Computed values

compound; case; method; remark; result
H-loss channel forming Sn(SiH₃)⁻ in DEA to gaseous SnH(SiH₃); -; PBE0-D3(BJ)//ωB97X-D3(BJ); not checked against measurements; Eth (thermochemical, 0 K) 0.87 eV
the aqueous cleavage of the Si-Si bond of SiH(OH)2-SiH3 (a cluster model of silicon) by HF; 3 further explicit waters, etchant at 1 mol/L, associative path; ωB97M-V/SMD//B3LYP-D4; this method missed its lab check; "electronic energy of the reactant complex relative to the isolated reactants -33.5 kJ mol⁻¹; electronic energy of TS1 (Si–F bond formation and H transfer) relative to the separated reactants -6.0 kJ mol⁻¹; electronic energy ΔE of the addition intermediate referenced to the free reactants -18.5 kJ mol⁻¹; electronic energy of the second transition state relative to the separated reactants (Si-Si breaks and 3 H transfers) 20.7 kJ/mol; electronic energy of the post-reaction complex with respect to the separated reactants -169.3 kJ mol⁻¹"
surface reaction CNH_ads → CN_ads + H_ads on single-crystal Co(0001); -; rev-vdW-DF2; this method missed its lab check; activation barrier relative to the adsorbed reactant 0.74 eV
dissociative electron attachment to gas-phase HfHF₂ yielding H⁻ and HfF₂; -; r²SCAN-D4//ωB97X-D3(BJ); "not checked against measurements; the spin-orbit correction may lower a closed shell slightly too much"; Eth (thermochemical, 0 K) 2.45 eV
unpassivated silicon (100) in the p(2×2) tilted-dimer structure; "Cl atom (in CH3Cl2Si; bonded to Si; one of 2 alike) of reacted SiMeCl3 (split into CH3Cl2Si (on Si) and Cl (on Si)), adsorption density 0.85 nm⁻²"; PBEsol ΔSCF on r²SCAN+rVV10 geometries; "not checked against measurements; other products may be lower"; core-level Cl 2p3/2 binding-energy shift (relative to Cl bonded to Si in gaseous SiMeCl3) -1.64 eV
TiN(111), with a full layer of O in the places of the next N, and H on one O in three versus methylated amorphous SiO2 (a model of SiOCH), with 2.8 Si-CH3 and 1.4 OH per nm²; "initial uptake of bis(ethylcyclopentadienyl)ruthenium after the inhibitor (dimethylamino)trimethylsilane (100 Pa; a layer with a one-molecule gap in each cell wherever it stays, which leaves SiOCH with none), precursor partial pressure 10 Pa"; transition-state theory on r²SCAN+rVV10 (no better than guessing on published processes); "this method missed its lab check on sticking probabilities; first steps on ideal surfaces, not a film's selectivity; one patch of a glass that a learned potential made; the limits are for a further step that takes 1 s or no time; the slab may have a lower form; this approach missed its lab check on selectivity; uptake on SiOCH may be too high; uptake on oxidised TiN is rough"; "lower bound on log₁₀(r_TiN,ox/r_SiOCH) for oxidized TiN at 150 °C 2.2; upper end of the estimated range of log10 of the oxidized TiN to SiOCH uptake rate ratio at 150 °C 22.8"
amorphous InGaZnO4; "O atom (neighbours Ga at 1.95 Å (which has 5 O), Zn at 2.01 Å (5 O), Zn at 2.06 Å (3 O), Zn at 2.07 Å (4 O), In at 2.42 Å (6 O); 2.46 Å from the defect) at an O vacancy holding two H (charge +1; as two H on metals; the missing O was bonded to 1 Ga and 3 Zn; nearest metals Zn at 1.8 Å, Zn at 1.9 Å, Zn at 2.6 Å, Ga at 3.1 Å and In at 3.4 Å)"; HSE06 on r²SCAN geometries; "a learned potential made the glass; the structure isn't a minimum in HSE06; this form is never the stable one in HSE06"; "oxygen-17 isotropic hyperfine coupling (HFC) -32.3 MHz; smallest-magnitude principal value of the ¹⁷O hyperfine tensor -10.1 MHz; ¹⁷O hyperfine tensor eigenvalue of second-largest magnitude -10.5 MHz; ¹⁷O hyperfine tensor eigenvalue of greatest magnitude -76.2 MHz"
aqueous cleavage of the Ge-O bond of GeH2(GeH3)-OH (a cluster model of germanium) by F⁻; 1 M etchant, 3 more waters treated explicitly, associative channel; PBE0-D3(BJ)/SMD//B3LYP-D4; "this method missed its lab check; no saddle was found, so a constrained structure stands in for it"; "relative Gibbs energy of TS1 (Ge-F formation, 25 °C, separated reactants taken as zero) 66.8 kJ mol⁻¹; G_rel(TS2) at 25 °C (Ge–O bond rupture, isolated reactants = 0) 78.5 kJ mol⁻¹"
gas-phase protolysis SiH3N(CH3)2 + CH3OH → SiH2(N(CH3)2)(OCH3) + H2; -; transition-state theory with Eckart tunneling on CCSD(T)//ωB97X-D3(BJ); the same calculation in ωB97M-V missed its lab check on rates; "common logarithm of the high-pressure limiting rate coefficient in cm³ molecule⁻¹ s⁻¹ at 100 °C -31.0; common logarithm of the high-pressure limiting rate coefficient in cm³ molecule⁻¹ s⁻¹ at 200 °C -27.7; common logarithm of the high-pressure limiting rate coefficient in cm³ molecule⁻¹ s⁻¹ at 300 °C -25.5; common logarithm of the high-pressure limiting rate coefficient in cm³ molecule⁻¹ s⁻¹ at 400 °C -23.9"
Mo(NMe2)4 adsorbed on hydroxylated monoclinic ZrO2(-111), with 4.5 bridging OH per nm²; intact molecule, surface coverage 0.75 nm^-2; r²SCAN+rVV10; "a lower magnetic state wasn't used; at best metastable, as a reacted form is lower in r2SCAN+rVV10; a bond of the surface opens"; "adsorbate net charge from Bader analysis 0.07 e; adsorption-induced vacuum level shift -0.37 eV"
Ga DB (As_2O back-bonded) near Al₂O₃/GaAs(001) with Ga termination; 0.8 Å into the GaAs from interface 1, the upper cation-terminated (001) face of GaAs against Al2O3, total charge 0, reaction: Ga• + H2O → Ga-OH + H; LC-ωPBE + transition-state theory with a kT/h prefactor; "one path at one site in one model; the released atom ends up bonded, not free; an end point may not be fully relaxed; more than one step, with one saddle converged; the products have a lower arrangement; not checked against measurements"; "common logarithm of the zero-point-corrected back-reaction rate in s⁻¹ at 125 °C 8.0; common logarithm of the zero-point-corrected back-reaction rate in s⁻¹ at 400 °C 10.2"
CH₂C(C)CC(CH)CH(a) → CH₂C(C)CCCH(a) + CH(a) on the ruthenium (101̄5) surface; -; rev-vdW-DF2; -; "TS bond distance of the cleaving C–C bond 1.97 Å; TS imaginary mode frequency with a frozen slab (absolute value) 459 cm-1; net Bader charge of the adsorbate at the transition state -1.72 e; zero-point energy correction to the forward activation energy -0.07 eV"